Computed values

DFT-r2SCAN gives barium strontium platinum germanide (BaSrPt₂Ge₆) (space group Amm2, orthorhombic) a formation energy of -0.7 eV per atom.

vdW-DF-cx predicts that intermetallic MgTiZnGa (space group Pmmm, orthorhombic) has a formation energy of -0.3 eV per atom.

DFT-PBEsol gives Y₂Sc₂Ge₂N (space group I4/mmm, tetragonal) a formation energy of -1.3 eV per atom.

DFT-PBEsol gives Au3TaSe2Te2 (space group Cmm2) (on the lattice of Ag3TaSe2Te2) a theoretical band gap of 0.5 eV.

DFT-PBEsol predicts that Mg2Hf2Ti (space group I4/mmm) (remark: without LO-TO splitting) has a highest zone-center phonon frequency of 248 cm⁻¹.

AM05 gives Ni3Al (space group Fm-3m) a theoretical band gap of 0.0 eV. In the lab, Ni3Al (phase not stated) shows a band gap of 0 eV (metallic, no gap).

DFT-r2SCAN predicts that intermetallic Ti₂MoCu (space group P4/mmm, tetragonal) has a resistivity at 300 K of 32 μΩ cm.

r2SCAN+rVV10 predicts that intermetallic Pt₇Ni (space group Fm-3m, cubic) (+2% biaxial strain in the (001) plane) has a volume of 15 Å³ per atom.